Simulation summary

3C-gallium phosphide / PET-MAD-S 1.6 (machine-learned potential) / formation energy -0.52 eV per atom; vs experimental value: formation enthalpy -102.5 kJ/mol (zincblende, 300 K)